Calculated properties

Task: estimate the r²SCAN+U result for monoclinic MnZn2TeO6 (#15).
Answer: density of states effective mass for electrons 0.31 m_0, 300 K effective density of conduction-band states N_C 4.3e+18 cm⁻³, energy offset of the next same-spin conduction band 2.20 eV, valence-band hole effective mass 3.3 m_0, m*_DOS,h 3.7 m_0 and effective density of states at the valence band edge at 300 K 1.8e+20 cm⁻³

Q: What does r²SCAN give for tetragonal Pt9MnGe2 (#123)?
A: The Ge 4p electron count per atom (filled states) is 2.6 and the occupied Ge 4p band centre relative to E_F is -5.44 eV.

Q: What does r²SCAN give for monoclinic PtAg3F7 (#8)?
A: The slope of E_g versus pressure is -28.5 meV/GPa, the calculated band gap volume deformation potential is 1.35 eV, the calculated slope of the minimum direct gap vs. ln(V/V_0) is 1.46 eV and the incompressibility K is 47.3 GPa.

Q: What does r²SCAN give for Ra2EuWO6 (Fm-3m)?
A: The mean atomic volume is 16.1 Å³/atom.

Q: What does r²SCAN give for tetragonal Ni16Y7 (#121)?
A: The resistivity–mean free path product along the worst axis is 36.5 ×10⁻¹⁶ Ω m² and the current spin polarisation P is -11 %.

Task: estimate the r²SCAN result for cubic CuNiScY (#216).
Answer: reflectance at 450 nm 41 %, reflectance at 550 nm 46 %, reflectance at 633 nm 41 % and reflectance at 650 nm 41 %

Task: estimate the r²SCAN result for tetragonal Bi2LaO4Cl (#123).
Answer: absolute value of eQV_zz/h at the bismuth nucleus 203 MHz, highest Bi NQR frequency 33.8 MHz, principal EFG component V_zz at the O site 7.88 ×10²¹ V/m², O-site field-gradient asymmetry parameter 0.87, absolute value of eQV_zz/h at the oxygen nucleus 4.88 MHz and highest O NQR frequency 1.32 MHz

Task: estimate the r²SCAN+U result for orthorhombic Cu4LaSr3O8 (#26).
Answer: net spin moment 0.00 μB/atom